Simulation summary

When the rhombohedral ordered Sn0.5Ge0.5(11-20) surface (R-3m) (8.8 Å film with H-terminated surfaces) is calculated with PBE, the electron affinity is 4.26 eV.

When the (11-20) surface of wurtzite MgO (P63mc) (6.6 Å film) is calculated with PBEsol, the mean distance to the nearest neighbour is 1.922 Å, the distance between the film's outermost nuclei is 4.917 Å and the shortest distance between two atoms is 1.902 Å.

We ran PBE on tetragonal Ba2TiRuO6 (P4/mmm) and found that its volume is 13.2 Å³ per atom.

We ran PBE on the rhombohedral AlBAs2(11-20) surface (R3m) (slab thickness = 16.7 Å) and found that its mean distance to the nearest neighbour is 2.174 Å, its distance between the film's outermost nuclei is 15.87 Å and its shortest distance between two atoms is 2.062 Å.

We ran PW91 on a sheet of HfZrTaSe6 and found that its work function is 5.00 eV.

We ran LDA on CaSn3Te4 (Pm-3m) and found that its bulk modulus is 51 GPa.

We ran PBEsol on tetragonal LiGdAg2 (P4/mmm) and found that its volume is 20.6 Å³ per atom.

We ran PBE on tetragonal SrAg2Si2 (I4/mmm) and found that its density of states within about 0.4 eV of the Fermi level is 0.303 states/eV per atom.